| Crystal | Symmetry | System | Method | Remark | Result |
|---|---|---|---|---|---|
| the reaction CH2C(CH2)NC(CH2)N* → CH2C(CH2)N* + CH2CN* on Ni/Si-terminated NiSi(010) (axes b < a < c) | - | - | harmonic transition-state theory on optB88-vdW//rev-vdW-DF2 | the same calculation in rev-vdW-DF2 missed its lab check on barriers; the barrier may be too low, as DFT didn't follow the whole path | log10 kb (s⁻¹ per site, unit coverages) at 300 °C 4.7 |
| gas-phase oxidative addition of CH4 to Ru(CH2CHCH2)2 to form RuH(CH2CHCH2)2(CH3) | - | - | ωB97M-V//ωB97X-D3(BJ) | this method missed its lab check on activation energies | enthalpy change at 298 K from the separated reactants to the singlet activated complex of step 2 of 2 27.0 kJ/mol |
| a vacancy of O at the head-to-tail 90° domain wall on (011) in polar orthorhombic (Pca21) Hf0.5Zr0.5O2 | - | a twin that exchanges b and c, by the operation (a,c,b), cations ordered in planes that alternate along a, charge 0, defect at (0.25, 0.75, 0.75) of the non-polar parent's cell, 3-fold O site, one defect per 75 Å² of wall, wall moving with oxygen staying in its cation tetrahedron | r²SCAN on r²SCAN+rVV10 geometries | not checked against measurements | activation energy for motion of an equal area of pristine domain wall 0.054 eV |
| InAlP2, P-4m2 phase, with 3.12% of P replaced by O (6.8 × 10^20 cm^-3) | - | ordered alloy, periodically repeated neutral dopants, lattice constants fixed at the undoped r2SCAN values, no SOC | LAK on r²SCAN geometries | not checked against measurements | percentage contribution of oxygen to the conduction band minimum (CBM) 0.7 %; CBM exchange splitting ΔEex (minority − majority) 0.011 eV |
| CH2CH* → CH2* + CH* on the Al/Cu-terminated η2-CuAl(001) surface, indexed with b < c < a | - | - | rev-vdW-DF2 | not checked against measurements | ΔrE for separately adsorbed species 0.04 eV |
| AlCo | #221 | argon interstitial migration | RPBE + harmonic transition-state theory on rescaled r²SCAN geometries and vibrations | not checked against measurements; run without spin, though r2SCAN would give the crystal moments; the small cell strains the interstitial, raising its energy; the small cell strains the saddle, raising its energy; most of the impurity would be trapped at vacancies, so a measured diffusivity would be lower | log10 of the diffusion coefficient in m²/s at 100 °C -10.4; log10 of the diffusion coefficient in m²/s at 400 °C -8.9; log10 of the diffusion coefficient in m²/s at 800 °C -8.2; effective activation energy of diffusivity, −kB d(ln D)/d(1/T), at 400 °C 0.25 eV; log10 of the diffusion pre-exponential factor D0 (m²/s) at 400 °C -7.1 |
| a-Si3N4 surface model with 4.3 NH2 sites and 4.3 NH sites per nm² | - | etch step (*N)2SiF2 + HF(g) → (*N)SiF3 + *NH (HF breaking the Si-N back bond, with a neighbouring group of the surface as the proton's relay; once the site has reacted with 1 HF), site: Si, initial bonds: F 1.59 Å, F 1.61 Å, N 1.73 Å, N 1.75 Å, bond broken: 1.73 Å, cell area: 1.16 nm² | r²SCAN+rVV10 | not checked against measurements; one patch of a glass that a learned potential made; one site of one small amorphous model; other bonds change too; the surface is metastable, as it has a lower form | E(product) − E(separated reactants) at the best site found -1.43 eV |
| wurtzite AlN | P63mc | Sb on N's site, charge +3, spin 3/2, about C3v symmetry, nucleus: N with 4 Al at 1.82 to 1.91 Å, 3.42 Å from the atom with the most spin, mean of 3 alike | HSE06 | the ground state is unsure | site-projected net spin of p character (PAW sphere) 0.035 electrons |
| a single Na adatom on Pd(111) | - | - | PBEsol | the same calculation in r2SCAN+rVV10 missed its lab check on metal adatoms | energy of adsorption from the free atom (negative for stable adsorption) -2.716 eV |
| the aqueous cleavage of the Hf-O bond of Hf(OH)3-OHf(OH)3 (a cluster model of HfO2) by H2O2 (keeping its O-O bond) | - | 3 further explicit waters, etchant at 1 mol/L, a path on which the metal first binds the new group | ωB97M-V/C-PCM//B3LYP-D4 | this method missed its lab check; includes the metal's uptake of water; the metal may hold too few waters; forms with a further bridge, which can be much lower, were left out | ΔG of the product complex vs. separated reactants (25 °C) -129.3 kJ/mol |
| Langmuir–Hinshelwood step acac(a) + N2H4(a) → Hacac(a) + NH2NH(a) over Ir(100) | - | Hacac: acetylacetone (enol), acac: acetylacetonate | optB88-vdW//rev-vdW-DF2 | not checked against measurements | ΔrE for separately adsorbed species -0.24 eV |
| Co-for-N substitution at one site 2.1 Å below the TiN(100) surface | - | - | BEEF-vdW on rescaled rev-vdW-DF2 geometries | the same calculation in rev-vdW-DF2 missed its lab check on pure metals; a lower state may have been missed; a lower magnetic state may have been missed | substitution energy (Co taken from ferromagnetic solid Co, N returned to gaseous NH3 minus 3/2 H2) 4.62 eV |